{"formula": "MnTaNbO6", "sg": "P2_12_12", "xc": "r²SCAN+U", "band gap pressure coefficient [meV/GPa]": -39.3, "calculated band gap volume deformation potential [eV]": 5.84, "calculated dE_g^dir/d ln V [eV]": 6.02, "d ln μ/d ln V of the magnetic moment μ": 0.12, "B [GPa]": 149}
{"formula": "PbZnVO4(OH)", "sg": "Pnma", "xc": "r²SCAN", "band gap pressure coefficient [meV/GPa]": -35.3, "calculated band gap volume deformation potential [eV]": 3.02, "calculated dE_g^dir/d ln V [eV]": 3.02, "B [GPa]": 85.5}
{"formula": "Nd3CoGaS7", "sg": "P63", "xc": "r²SCAN", "remark": "4f levels left out; 4f moments left out", "band gap pressure coefficient [meV/GPa]": -48.9, "calculated band gap volume deformation potential [eV]": 3.04, "calculated dE_g^dir/d ln V [eV]": 3.04, "d ln μ/d ln V of the magnetic moment μ": -0.02, "B [GPa]": 62.1}
{"formula": "YScO3", "sg": "P6_3/mmc", "xc": "r²SCAN", "band gap pressure coefficient [meV/GPa]": 10.5, "calculated band gap volume deformation potential [eV]": -1.73, "calculated dE_g^dir/d ln V [eV]": -1.73, "B [GPa]": 164}